DFT results

- Ir2PdGa3 (#123): r²SCAN density of states at the Fermi level with spin-orbit coupling 0.22 per eV per atom
- Zr3Cu4Sn4 (#71): r²SCAN density of states at the Fermi level with spin-orbit coupling 0.49 per eV per atom
- BaAg2IrBr8 (#2): r²SCAN+rVV10 density of states at the Fermi level with spin-orbit coupling 0.63 per eV per atom
- In2Sn2S3 (#15): r²SCAN+rVV10 density of states at the Fermi level with spin-orbit coupling 0.03 per eV per atom
- Zr2MnIr4Si3 (P-4m2): r²SCAN density of states at the Fermi level with spin-orbit coupling 0.40 per eV per atom, cohesive energy Ec including the spin-orbit interaction 6.30 eV atom⁻¹
- Y3HfRh4 (P4/mmm): r²SCAN density of states at the Fermi level with spin-orbit coupling 0.51 per eV per atom, cohesive energy Ec including the spin-orbit interaction 5.80 eV atom⁻¹
- LaHf2Pd9 (#123): r²SCAN density of states at the Fermi level with spin-orbit coupling 0.14 per eV per atom
- La4BiTeS2 (#74): r²SCAN+rVV10 density of states at the Fermi level with spin-orbit coupling 0.51 per eV per atom
- MnAuAl (#123): r²SCAN density of states at the Fermi level with spin-orbit coupling 0.32 per eV per atom
- Sc2TeSe (P63/mmc): r²SCAN density of states at the Fermi level with spin-orbit coupling 0.37 per eV per atom
- Sc5Al2Bi2 (Cmce): r²SCAN density of states at the Fermi level with spin-orbit coupling 0.57 per eV per atom
- Ag2Au3S3 (#5): r²SCAN+rVV10 density of states at the Fermi level with spin-orbit coupling 0.49 per eV per atom
- Ir2Cu3Zn4 (#12): r²SCAN density of states at the Fermi level with spin-orbit coupling 0.34 per eV per atom, cohesive energy Ec including the spin-orbit interaction 3.51 eV atom⁻¹
- Hf2Ni7 (C2/m): r²SCAN density of states at the Fermi level with spin-orbit coupling 0.79 per eV per atom, cohesive energy Ec including the spin-orbit interaction 5.32 eV atom⁻¹
- Ti2Mn2Sn (#65): r²SCAN density of states at the Fermi level with spin-orbit coupling 0.75 per eV per atom
- WNi9Ge2 (#123): r²SCAN density of states at the Fermi level with spin-orbit coupling 0.74 per eV per atom
- MoPd4Pt4 (#139): r²SCAN density of states at the Fermi level with spin-orbit coupling 0.77 per eV per atom
- Mg2NiSn2 (C2/m): r²SCAN density of states at the Fermi level with spin-orbit coupling 0.38 per eV per atom
- NdOs4P12 (Im-3): r²SCAN density of states at the Fermi level with spin-orbit coupling 0.29 per eV per atom
- Fr2LaF6 (#189): r²SCAN density of states at the Fermi level with spin-orbit coupling 1.03 per eV per atom
- Ni2Pt6Al (#136): r²SCAN density of states at the Fermi level with spin-orbit coupling 0.67 per eV per atom, cohesive energy Ec including the spin-orbit interaction 5.22 eV atom⁻¹
- V12Au3Al (#47): r²SCAN density of states at the Fermi level with spin-orbit coupling 1.01 per eV per atom
- Ti2CuSn (P4/mmm): r²SCAN density of states at the Fermi level with spin-orbit coupling 0.28 per eV per atom
- Y3Mg2Ir2PdZn (#38): r²SCAN density of states at the Fermi level with spin-orbit coupling 0.60 per eV per atom